DFT results

Calculations on LiBF4 [P3121] with r²SCAN yield a density of 2.13 g/cm³, an energy above competing phases of -75 meV/atom and a cohesive energy of 5.05 eV/atom. As measured, LiBF4 (P3121) has a density of 1.967 g/cm³.